1. (100) surface of aluminum, initially bare, with 12.6 fluorine atoms added per square nanometer, recoil ejection of Al from the surface, kick along the outward normal to the Al atom, which has 6 Al-F and 2 Al-Al bonds to the surface and lies 1.16 Å below the highest atom, 1.27 nm² cell at 0 K, one trajectory after a recoil of 13.11 eV: r2SCAN molecular dynamics restoring force on Al at 5.74 fs 9.52 eV/Å, restoring force on Al at 12.86 fs 5.92 eV/Å, restoring force on Al at 20.32 fs 1.67 eV/Å, restoring force on Al at 30.25 fs 0.70 eV/Å, restoring force on Al at 40.91 fs 0.68 eV/Å, restoring force on Al at 50.21 fs 0.86 eV/Å